Computed values

HSE06+SOC gives holes in BaGa2GeSe6 in P1, #1 a thermopower at 600 K for a doping level of 1e+18 cm⁻³ of 671 μV/K, a thermopower at 600 K for a doping level of 1e+19 cm⁻³ of 474 μV/K, a thermopower at 600 K for a doping level of 1e+20 cm⁻³ of 288 μV/K and a thermopower at 600 K for a doping level of 1e+21 cm⁻³ of 137 μV/K.
r2SCAN+SOC gives electrons in K2NaInAs2 in Ibam, #72 a thermopower at 600 K for a doping level of 1e+18 cm⁻³ of -354 μV/K, a thermopower at 600 K for a doping level of 1e+19 cm⁻³ of -174 μV/K and a thermopower at 600 K for a doping level of 1e+20 cm⁻³ of -94 μV/K.
HSE06 predicts that holes in Ba2TbSbO6 in Fm-3m, #225 has a thermopower at 600 K for a doping level of 1e+18 cm⁻³ of 814 μV/K, a thermopower at 600 K for a doping level of 1e+19 cm⁻³ of 616 μV/K, a thermopower at 600 K for a doping level of 1e+20 cm⁻³ of 418 μV/K and a thermopower at 600 K for a doping level of 1e+21 cm⁻³ of 221 μV/K.
r2SCAN+SOC gives holes in monoclinic ScOF in P21/c, #14 a thermopower at 600 K for a doping level of 1e+18 cm⁻³ of 832 μV/K, a thermopower at 600 K for a doping level of 1e+19 cm⁻³ of 633 μV/K, a thermopower at 600 K for a doping level of 1e+20 cm⁻³ of 435 μV/K and a thermopower at 600 K for a doping level of 1e+21 cm⁻³ of 240 μV/K.
HSE06+SOC predicts that electrons in chalcopyrite CdSiAs2 in I-42d, #122 has a thermopower at 600 K for a doping level of 1e+18 cm⁻³ of -286 μV/K, a thermopower at 600 K for a doping level of 1e+19 cm⁻³ of -131 μV/K and a thermopower at 600 K for a doping level of 1e+20 cm⁻³ of -121 μV/K.
r2SCAN+SOC gives holes in CdBeSe2 in I-42d, #122 a thermopower at 600 K for a doping level of 1e+18 cm⁻³ of 615 μV/K, a thermopower at 600 K for a doping level of 1e+19 cm⁻³ of 418 μV/K, a thermopower at 600 K for a doping level of 1e+20 cm⁻³ of 234 μV/K and a thermopower at 600 K for a doping level of 1e+21 cm⁻³ of 97 μV/K.
r2SCAN+SOC gives holes in ordered GeSe0.25S0.75 in Pm, #6 (remark: The undoped crystal's own electrons and holes change the coefficient by 10 μV/K or more up to 10¹⁹ per cm³ at 900 K, and the second set's often at heavier doping and lower temperature too. Those values hang on the gap, and on giving electrons and holes the same relaxation time. r2SCAN usually makes a gap too narrow. HSE06 gives these bands a gap of 1.05 eV) a thermopower at 600 K for a doping level of 1e+18 cm⁻³ of 639 μV/K, a thermopower at 600 K for a doping level of 1e+19 cm⁻³ of 445 μV/K, a thermopower at 600 K for a doping level of 1e+20 cm⁻³ of 259 μV/K and a thermopower at 600 K for a doping level of 1e+21 cm⁻³ of 112 μV/K.
r2SCAN+SOC predicts that holes in ordered In0.5Al0.5F2 in C2/c, #15 has a thermopower at 600 K for a doping level of 1e+18 cm⁻³ of 658 μV/K, a thermopower at 600 K for a doping level of 1e+19 cm⁻³ of 460 μV/K, a thermopower at 600 K for a doping level of 1e+20 cm⁻³ of 262 μV/K and a thermopower at 600 K for a doping level of 1e+21 cm⁻³ of 78 μV/K.
r2SCAN+SOC predicts that holes in wurtz-stannite Cu2ZnSiS4 has a thermopower at 600 K for a doping level of 1e+18 cm⁻³ of 657 μV/K, a thermopower at 600 K for a doping level of 1e+19 cm⁻³ of 460 μV/K, a thermopower at 600 K for a doping level of 1e+20 cm⁻³ of 271 μV/K and a thermopower at 600 K for a doping level of 1e+21 cm⁻³ of 127 μV/K.
HSE06+SOC predicts that holes in Sc4Se5S in C2/m has a thermopower at 600 K for a doping level of 1e+18 cm⁻³ of 80 μV/K, a thermopower at 600 K for a doping level of 1e+19 cm⁻³ of 347 μV/K, a thermopower at 600 K for a doping level of 1e+20 cm⁻³ of 191 μV/K and a thermopower at 600 K for a doping level of 1e+21 cm⁻³ of 69 μV/K.
r2SCAN+SOC predicts that holes in MgHg2Se2S in Cmc21, #36 (remark: The undoped crystal's own electrons and holes change the coefficient by 10 μV/K or more up to 10¹⁸ per cm³ at 900 K, and the second set's often at heavier doping and lower temperature too. Those values hang on the gap, and on giving electrons and holes the same relaxation time. r2SCAN usually makes a gap too narrow. HSE06 gives these bands a gap of 1.21 eV) has a thermopower at 600 K for a doping level of 1e+18 cm⁻³ of 627 μV/K, a thermopower at 600 K for a doping level of 1e+19 cm⁻³ of 432 μV/K, a thermopower at 600 K for a doping level of 1e+20 cm⁻³ of 247 μV/K and a thermopower at 600 K for a doping level of 1e+21 cm⁻³ of 107 μV/K.
HSE06+SOC gives holes in Sr2Bi2O5 in Pnma, #62 a thermopower at 600 K for a doping level of 1e+18 cm⁻³ of 704 μV/K, a thermopower at 600 K for a doping level of 1e+19 cm⁻³ of 505 μV/K, a thermopower at 600 K for a doping level of 1e+20 cm⁻³ of 309 μV/K and a thermopower at 600 K for a doping level of 1e+21 cm⁻³ of 135 μV/K.
HSE06+SOC gives holes in BaGaAsO in P63mc a thermopower at 600 K for a doping level of 1e+18 cm⁻³ of 527 μV/K, a thermopower at 600 K for a doping level of 1e+19 cm⁻³ of 334 μV/K, a thermopower at 600 K for a doping level of 1e+20 cm⁻³ of 175 μV/K and a thermopower at 600 K for a doping level of 1e+21 cm⁻³ of 77 μV/K.
r2SCAN+SOC gives holes in Sb2S3 in R-3m, #166 (remark: The undoped crystal's own electrons and holes change the coefficient by 10 μV/K or more up to 10¹⁸ per cm³ at 600 K and up to 10¹⁹ at 900 K, and the second set's often at heavier doping and lower temperature too. Those values hang on the gap, and on giving electrons and holes the same relaxation time. r2SCAN usually makes a gap too narrow. HSE06 gives these bands a gap of 0.70 eV) a thermopower at 600 K for a doping level of 1e+18 cm⁻³ of 424 μV/K, a thermopower at 600 K for a doping level of 1e+19 cm⁻³ of 469 μV/K, a thermopower at 600 K for a doping level of 1e+20 cm⁻³ of 284 μV/K and a thermopower at 600 K for a doping level of 1e+21 cm⁻³ of 124 μV/K.
HSE06+SOC predicts that holes in Ga2TiO5 in Cmcm, #63 has a thermopower at 600 K for a doping level of 1e+18 cm⁻³ of 739 μV/K, a thermopower at 600 K for a doping level of 1e+19 cm⁻³ of 541 μV/K, a thermopower at 600 K for a doping level of 1e+20 cm⁻³ of 344 μV/K and a thermopower at 600 K for a doping level of 1e+21 cm⁻³ of 161 μV/K.
HSE06+SOC gives electrons in K2CaV2O7 in P-1 (remark: The electrons are so heavy that they may hop rather than move in bands, which the calculation assumes) a thermopower at 600 K for a doping level of 1e+18 cm⁻³ of -800 μV/K, a thermopower at 600 K for a doping level of 1e+19 cm⁻³ of -601 μV/K, a thermopower at 600 K for a doping level of 1e+20 cm⁻³ of -403 μV/K and a thermopower at 600 K for a doping level of 1e+21 cm⁻³ of -203 μV/K.
r2SCAN+SOC gives electrons in Sr2BiAlS5 in Cmc21, #36 a thermopower at 600 K for a doping level of 1e+18 cm⁻³ of -638 μV/K, a thermopower at 600 K for a doping level of 1e+19 cm⁻³ of -440 μV/K, a thermopower at 600 K for a doping level of 1e+20 cm⁻³ of -244 μV/K and a thermopower at 600 K for a doping level of 1e+21 cm⁻³ of -64 μV/K.
HSE06+SOC predicts that electrons in Bi(HSeO3)(SeO3) in Cmc21, #36 has a thermopower at 600 K for a doping level of 1e+18 cm⁻³ of -632 μV/K, a thermopower at 600 K for a doping level of 1e+19 cm⁻³ of -434 μV/K, a thermopower at 600 K for a doping level of 1e+20 cm⁻³ of -242 μV/K and a thermopower at 600 K for a doping level of 1e+21 cm⁻³ of -83 μV/K.
HSE06+SOC predicts that electrons in AgSO3F in P21, #4 has a thermopower at 600 K for a doping level of 1e+18 cm⁻³ of -503 μV/K, a thermopower at 600 K for a doping level of 1e+19 cm⁻³ of -307 μV/K and a thermopower at 600 K for a doping level of 1e+20 cm⁻³ of -130 μV/K.
HSE06+SOC gives holes in ordered AgTe0.5SeS0.5 in Cc, #9 a thermopower at 600 K for a doping level of 1e+18 cm⁻³ of 633 μV/K, a thermopower at 600 K for a doping level of 1e+19 cm⁻³ of 436 μV/K, a thermopower at 600 K for a doping level of 1e+20 cm⁻³ of 246 μV/K and a thermopower at 600 K for a doping level of 1e+21 cm⁻³ of 95 μV/K.
r2SCAN+SOC predicts that holes in Al2Si2O7 in C2/c, #15 has a thermopower at 600 K for a doping level of 1e+18 cm⁻³ of 784 μV/K, a thermopower at 600 K for a doping level of 1e+19 cm⁻³ of 585 μV/K, a thermopower at 600 K for a doping level of 1e+20 cm⁻³ of 388 μV/K and a thermopower at 600 K for a doping level of 1e+21 cm⁻³ of 196 μV/K.
r2SCAN+SOC gives electrons in Ag2SnF6 in P42/mnm, #136 a thermopower at 600 K for a doping level of 1e+18 cm⁻³ of -496 μV/K, a thermopower at 600 K for a doping level of 1e+19 cm⁻³ of -300 μV/K and a thermopower at 600 K for a doping level of 1e+20 cm⁻³ of -127 μV/K.
r2SCAN+SOC gives electrons in Tb2O2Te in I4/mmm, #139 a thermopower at 600 K for a doping level of 1e+18 cm⁻³ of -702 μV/K, a thermopower at 600 K for a doping level of 1e+19 cm⁻³ of -504 μV/K, a thermopower at 600 K for a doping level of 1e+20 cm⁻³ of -305 μV/K and a thermopower at 600 K for a doping level of 1e+21 cm⁻³ of -106 μV/K.
HSE06+SOC gives holes in Bi2(SO4)3 in C2/c a thermopower at 600 K for a doping level of 1e+18 cm⁻³ of 782 μV/K, a thermopower at 600 K for a doping level of 1e+19 cm⁻³ of 583 μV/K, a thermopower at 600 K for a doping level of 1e+20 cm⁻³ of 385 μV/K and a thermopower at 600 K for a doping level of 1e+21 cm⁻³ of 184 μV/K.
r2SCAN+SOC predicts that electrons in ZrW2O8 in P-3m1, #164 has a thermopower at 600 K for a doping level of 1e+18 cm⁻³ of -638 μV/K, a thermopower at 600 K for a doping level of 1e+19 cm⁻³ of -440 μV/K, a thermopower at 600 K for a doping level of 1e+20 cm⁻³ of -254 μV/K and a thermopower at 600 K for a doping level of 1e+21 cm⁻³ of -108 μV/K.
r2SCAN+SOC gives holes in rock-salt KH a thermopower at 600 K for a doping level of 1e+18 cm⁻³ of 855 μV/K, a thermopower at 600 K for a doping level of 1e+19 cm⁻³ of 657 μV/K, a thermopower at 600 K for a doping level of 1e+20 cm⁻³ of 459 μV/K and a thermopower at 600 K for a doping level of 1e+21 cm⁻³ of 264 μV/K.
HSE06+SOC predicts that electrons in MgHgCd2S4 in I-42m has a thermopower at 600 K for a doping level of 1e+18 cm⁻³ of -377 μV/K, a thermopower at 600 K for a doping level of 1e+19 cm⁻³ of -190 μV/K and a thermopower at 600 K for a doping level of 1e+20 cm⁻³ of -61 μV/K.
r2SCAN+SOC predicts that electrons in CaAl2Sb2O7 in R32, #155 has a thermopower at 600 K for a doping level of 1e+18 cm⁻³ of -671 μV/K, a thermopower at 600 K for a doping level of 1e+19 cm⁻³ of -472 μV/K, a thermopower at 600 K for a doping level of 1e+20 cm⁻³ of -274 μV/K and a thermopower at 600 K for a doping level of 1e+21 cm⁻³ of -87 μV/K.
HSE06+SOC predicts that holes in LuWO4Cl in P-1 has a thermopower at 600 K for a doping level of 1e+18 cm⁻³ of 748 μV/K, a thermopower at 600 K for a doping level of 1e+19 cm⁻³ of 549 μV/K, a thermopower at 600 K for a doping level of 1e+20 cm⁻³ of 350 μV/K and a thermopower at 600 K for a doping level of 1e+21 cm⁻³ of 144 μV/K.
r2SCAN+SOC gives electrons in orthorhombic MgSnN2 a thermopower at 600 K for a doping level of 1e+18 cm⁻³ of -370 μV/K, a thermopower at 600 K for a doping level of 1e+19 cm⁻³ of -184 μV/K and a thermopower at 600 K for a doping level of 1e+20 cm⁻³ of -59 μV/K.
r2SCAN+SOC gives holes in Ag2MgInF7 weberite (remark: The holes are so heavy that they may hop rather than move in bands, which the calculation assumes) a thermopower at 600 K for a doping level of 1e+18 cm⁻³ of 860 μV/K, a thermopower at 600 K for a doping level of 1e+19 cm⁻³ of 661 μV/K, a thermopower at 600 K for a doping level of 1e+20 cm⁻³ of 463 μV/K and a thermopower at 600 K for a doping level of 1e+21 cm⁻³ of 261 μV/K.
r2SCAN+SOC gives electrons in BaSnGeO5 in C2/c, #15 a thermopower at 600 K for a doping level of 1e+18 cm⁻³ of -450 μV/K, a thermopower at 600 K for a doping level of 1e+19 cm⁻³ of -256 μV/K and a thermopower at 600 K for a doping level of 1e+20 cm⁻³ of -95 μV/K.